Calculated properties

Task: estimate the r2SCAN+U result for V2O3F3 [P1, #1].
Answer: B/G 0.70, longitudinal speed of sound 5.25 km/s, shear wave velocity 3.68 km/s, average sound speed v_avg 3.99 km/s, θD 514 K and minimal lattice thermal conductivity (k_min) 1.3 W/m·K

Q: What does r2SCAN give for WMnB [Pnma] (remark: metallic, and in good metals electrons carry most of the heat)?
A: The B/G is 1.51, the longitudinal speed of sound is 6.67 km/s, the shear wave velocity is 3.96 km/s, the average sound speed v_avg is 4.38 km/s, the θD is 593 K and the minimal lattice thermal conductivity (k_min) is 1.7 W/m·K.

Task: estimate the r2SCAN result for Ta2V3Ga [R-3m, #166] (remark: metallic, and in good metals electrons carry most of the heat).
Answer: B/G 2.61, longitudinal speed of sound 5.24 km/s, shear wave velocity 2.64 km/s, average sound speed v_avg 2.96 km/s, θD 358 K and minimal lattice thermal conductivity (k_min) 0.97 W/m·K

Q: What does r2SCAN give for Lu6IrO12 [R-3, #148]?
A: The B/G is 2.22, the longitudinal speed of sound is 5.17 km/s, the shear wave velocity is 2.74 km/s, the average sound speed v_avg is 3.06 km/s, the θD is 391 K and the minimal lattice thermal conductivity (k_min) is 1.1 W/m·K.

Q: What does r2SCAN give for SrLa2Ru [P-3m1, #164] (remark: metallic, and in good metals electrons carry most of the heat)?
A: The B/G is 2.24, the longitudinal speed of sound is 2.69 km/s, the shear wave velocity is 1.42 km/s, the average sound speed v_avg is 1.59 km/s, the θD is 141 K and the minimal lattice thermal conductivity (k_min) is 0.27 W/m·K.

Task: estimate the r2SCAN result for Ca2RuZn2 [Immm, #71] (remark: metallic, and in good metals electrons carry most of the heat).
Answer: B/G 3.77, longitudinal speed of sound 3.75 km/s, shear wave velocity 1.66 km/s, average sound speed v_avg 1.87 km/s, θD 201 K and minimal lattice thermal conductivity (k_min) 0.51 W/m·K

Q: What does r2SCAN give for V7Pt [I4/mmm, #139] (remark: metallic, and in good metals electrons carry most of the heat)?
A: The B/G is 2.74, the longitudinal speed of sound is 6.14 km/s, the shear wave velocity is 3.04 km/s, the average sound speed v_avg is 3.41 km/s, the θD is 429 K and the minimal lattice thermal conductivity (k_min) is 1.2 W/m·K.

Task: estimate the r2SCAN result for CaB2S3O13 [P2_1/m, #11].
Answer: B/G 1.37, longitudinal speed of sound 5.54 km/s, shear wave velocity 3.37 km/s, average sound speed v_avg 3.72 km/s, θD 493 K and minimal lattice thermal conductivity (k_min) 1.4 W/m·K

Task: estimate the r2SCAN result for Ti2FeCoPt2Al2 [P-4m2, #115] (remark: metallic, and in good metals electrons carry most of the heat).
Answer: B/G 2.13, longitudinal speed of sound 5.53 km/s, shear wave velocity 2.97 km/s, average sound speed v_avg 3.32 km/s, θD 410 K and minimal lattice thermal conductivity (k_min) 1.1 W/m·K

Task: estimate the r2SCAN+rVV10 result for ZrNiBi [Cmcm, #63] (remark: metallic, and in good metals electrons carry most of the heat).
Answer: B/G 2.87, longitudinal speed of sound 2.99 km/s, shear wave velocity 1.46 km/s, average sound speed v_avg 1.64 km/s, θD 175 K and minimal lattice thermal conductivity (k_min) 0.42 W/m·K

Q: What does r2SCAN give for Ca5ZnGa2 [I4/mcm, #140] (remark: metallic, and in good metals electrons carry most of the heat)?
A: The B/G is 1.92, the longitudinal speed of sound is 4.24 km/s, the shear wave velocity is 2.35 km/s, the average sound speed v_avg is 2.62 km/s, the θD is 252 K and the minimal lattice thermal conductivity (k_min) is 0.52 W/m·K.

Q: What does r2SCAN give for Y4Co3Ge8 [Pmm2, #25] (remark: metallic, and in good metals electrons carry most of the heat)?
A: The B/G is 2.02, the longitudinal speed of sound is 4.99 km/s, the shear wave velocity is 2.73 km/s, the average sound speed v_avg is 3.04 km/s, the θD is 344 K and the minimal lattice thermal conductivity (k_min) is 0.84 W/m·K.